Formula; Case; Method; Remark; Height of the mobile cation above the layer's middle at s = 0.27 Å [Å]; Height of the mobile cation above the layer's middle at s = 0.55 Å [Å]; Height of the mobile cation above the layer's middle at s = 0.85 Å [Å]; Height of the mobile cation above the layer's middle at s = 1.17 Å [Å]; Height of the mobile cation above the layer's middle at s = 1.42 Å [Å]; Height of the mobile cation above the layer's middle at s = 1.72 Å [Å]
single-layer CuInP2S6 with the CuInP2S6 structure; at -1% biaxial strain, uniform polarization reversal at fixed lattice, starting with the dipole pointing up, s is the path length over all atoms; r2SCAN+rVV10; not checked against measurements; 1.13; 0.87; 0.60; 0.33; 0.14; 0.00